vdW-DF2 gives In(CH3)3 adsorbate on the bare Ru(10-10) surface (coverage 1.09 per nm², reacted: split into InCH3 (on Ru) and 2 × CH3 (on Ru), 2 In-C bonds opened) a minimum C-Ru distance between adsorbate C and surface Ru of 2.18 angstrom.